We ran PET-OMat-S (machine-learned potential) on C2SiZr (#160) and found that its G_Hill is 54.56 GPa, its Young's modulus (Voigt–Reuss–Hill average) is 146.3 GPa, its C11 is 262.6 GPa, its C12 is 83.28 GPa, its C13 is 89.80 GPa and its C33 is 334.8 GPa.
We ran PET-OMat-S (machine-learned potential) on CrO6Sr2Zr (#123) and found that its G_Hill is 87.52 GPa, its Young's modulus (Voigt–Reuss–Hill average) is 220.5 GPa, its C11 is 264.4 GPa, its C12 is 109.6 GPa, its C13 is 76.99 GPa and its C33 is 320.2 GPa.